Crystal  Symmetry  System  Functional  Remark  Mean lateral strain ε_lat [%]
tetragonal In2EuSi2  No. 99  -2.4% strain applied along the [001] axis  PBEsol  -  0.587
trigonal gadolinium oxyselenide (Gd2O2Se)  No. 164  +0.75% strain applied along the [0001] axis  PBEsol  -  -0.199
trigonal YbMn2SbBi  No. 156  +1.6% strain applied along the [0001] axis  PBEsol  -  -0.558
rhombohedral MgHgPb3Te5  No. 160  +0.8% strain applied along the [0001] axis  PBE  -  -0.272
trigonal SnSi4C5  No. 156  +1.5% strain applied along the [11-20] axis  PBEsol  -  -0.249
tetragonal gallium(II) selenide (GaSe)  No. 140  -2.4% strain applied along the [110] axis  r2SCAN  -  0.519
alpha-lithium hexahydroaluminate  -  +1% strain applied along the [0001] axis  PBEsol  -  -0.242
ZnPbO2  P4mm  +0.8% uniaxial strain along [110]  rev-vdW-DF2  -  -0.367
hexagonal SbNbTe4  No. 187  +2.4% strain applied along the [1-100] axis  PBE+D3(BJ)  -  -0.835
rhombohedral scandium aluminate (ScAlO3)  No. 161  +2% strain applied along the [1-100] axis  r2SCAN  -  -0.616
trigonal Zn2CdMgO4  No. 156  -1% strain applied along the [1-100] axis  PBEsol  -  0.353
tetragonal Mn2YBaO5  No. 123  +2.4% strain applied along the [001] axis  PBEsol  not the ground state  -0.302
trigonal Ag3Li3PAs  No. 156  -0.5% strain applied along the [0001] axis  PBEsol  -  0.067
tetragonal Sn2Ba3  No. 96  -0.5% strain applied along the [001] axis  r2SCAN  -  0.139
rhombohedral AlGa3O6  No. 146  +1.2% strain applied along the [11-20] axis  PBEsol  -  -0.343
anatase-type stannic oxide  -  -3% strain applied along the [110] axis  PBEsol  -  1.224